DFT results

W3Ge in P4/nmm; r2SCAN; magnetization M: 0.00 μ_B/atom
La₂NiPtO₆ in P2₁/c; HSE06; magnetization M: 0.00 μ_B/atom
Hf₂ZnGa₃ in Cmmm; r2SCAN; magnetization M: 0.00 μ_B/atom
HfW₇ in Im-3m; PBEsol; magnetization M: 0.00 μ_B/atom
Mn3MoN4 in Pmn21; HSE06; magnetization M: 0.00 μ_B/atom
BiMn₃(IO₃)(SeO₃)₇ in P1; r2SCAN; magnetization M: 0.00 μ_B/atom
BaBe₂N₂ in I4/mcm; r2SCAN+rVV10; magnetization M: 0.00 μ_B/atom
Mg₃MnO₄ in Pm-3m; r2SCAN+U; magnetization M: 0.00 μ_B/atom
MgHf₄Nb₆Pb₄C₈ in P2/m; r2SCAN; magnetization M: 0.00 μ_B/atom
AuGa19Sn5O40 in Cm; r2SCANh (remark: the magnetic order is undecided); magnetization M: 0.03 μ_B/atom
Ti₄VC₄N in I4/m; r2SCAN; magnetization M: 0.00 μ_B/atom
Pb₁₀Ir₆O₂₇ in R3m; r2SCAN; magnetization M: 0.00 μ_B/atom
V₁₈Si₁₈As₁₇Te in Cmm2; r2SCAN; magnetization M: 0.00 μ_B/atom
OsAsP in Pbca; r2SCAN; magnetization M: 0.00 μ_B/atom
CaPbSb₂O₇ in Imma; r2SCAN; magnetization M: 0.00 μ_B/atom
BaTa₁₆Ru₉ in P4/nmm; r2SCAN (remark: the magnetic order is undecided); magnetization M: 0.04 μ_B/atom